First-principles data

MACE-MPA-0 (machine-learned potential) run on MoRh2Cu (space group I4/mmm) (remark: without LO-TO splitting) finished: maximum zone-center phonon frequency (no LO-TO splitting) = 208 1/cm
HSE06 run on Rb3PtO4 (space group I4/mmm), neutral Rb vacancy (4-fold site), 32-atom cell, from the pure elements (remark: doubtful: it includes the strain energy of another functional's geometry) finished: formation energy = 3.11 eV
PBEsol+D3(BJ) run on Cu2GeSe3(110) (space group Cmc2_1), 11.7 Å film (remark: doubtful: it includes the strain energy of another functional's geometry) finished: surface energy σ = 0.67 J/m2
HLE17 run on Mg5ZnS5Se (space group R3) finished: calculated band gap Eg = 4.03 eV